At the r²SCAN+rVV10 shifted to the HSE06 gap level, C15H14O4 (P-1, no. 2) shows a refractive index at 589 nm (at 37° from c) of 1.65, a refractive index at 589 nm (at 31° from b) of 1.86 and a refractive index at 589 nm (at 42° from a) of 1.97.

At the r2SCAN meta-GGA level, Co5FeSc2B2 (P4/mbm, no. 127) shows a resistivity times mean free path along worst axis of 45.1 ×10⁻¹⁶ Ω m² and a spin polarisation of current of 66 %.

At the r2SCAN meta-GGA level, Au3Rh2Zr3 (P-62m, no. 189) shows a colour CIELAB (L*) of 73, a colour CIELAB (a*) of 10, a colour CIELAB (b*) of -4 and a colour CIELAB (C*) of 11.

According to r2SCAN meta-GGA, HgPbCa2Cl8 (P2/m, no. 10) has a r2SCAN gap without the coupling of 2.98 eV.

At the r2SCAN meta-GGA level, NiSc6Ge2 (P-62m, no. 189) shows a site moments (Ni) of 0.18 μB and a site moments (Ge) of -0.05 μB.

According to r2SCAN meta-GGA, Cu2AgGeS4 (I-42m, no. 121) has a reflectance (450 nm) of 20 %, a reflectance (550 nm) of 21 %, a reflectance (633 nm) of 14 % and a reflectance (650 nm) of 13 %.

According to r2SCAN meta-GGA, Zr3HfC2Se2 (P3m1, no. 156) has an absorption of a small sphere in water (400 to 700 nm) of 21 μm²/μm³ and an absorption of a small sphere in water (700 to 1350 nm) of 5.6 μm²/μm³.

At the r2SCAN meta-GGA level, Cs4Y2O4(O2) (C2/m) shows an electrons per atom (filled shells, Cs 5p) of 5.9, a band centre from the valence band top (filled shells, Cs 5p) of -8.10 eV, an electrons per atom (filled shells, Y 4d) of 1.3, a band centre from the valence band top (filled shells, Y 4d) of -1.59 eV, an electrons per atom (filled shells, O 2p) of 4.9 and a band centre from the valence band top (filled shells, O 2p) of -1.41 eV.

At the r2SCAN meta-GGA level, Sr2CuZnO2Se2 (P3m1) shows a field gradient Vzz (Cu) of -1.71 ×10²¹ V/m², a field gradient's asymmetry (Cu) of 0.00, a quadrupole coupling size (Cu) of 9.10 MHz, a highest NQR line (Cu) of 4.55 MHz, a field gradient Vzz (Zn) of -6.84 ×10²¹ V/m² and a field gradient's asymmetry (Zn) of 0.00.

According to r2SCAN meta-GGA, Sc6P5Cl (C2/m) has an interband ε2 (0.5 eV) of 8.1, an interband ε2 (0.75 eV) of 4.5, an interband ε2 (1 eV) of 3.0, an interband ε2 (1.25 eV) of 2.1, an interband ε2 (1.5 eV) of 2.4 and an interband ε2 (2 eV) of 7.6.

According to r²SCAN+rVV10, BiS2 (C2/m, no. 12) has an elastic constant (C11) of 46.6 GPa, an elastic constant (C12) of 20.8 GPa, an elastic constant (C13) of 10.9 GPa, an elastic constant (C22) of 74.4 GPa, an elastic constant (C23) of 13.0 GPa and an elastic constant (C33) of 40.9 GPa.

At the r²SCAN+U level, NpTl4O5 (I4/m, no. 87) shows a net moment of 0.00 μB per atom.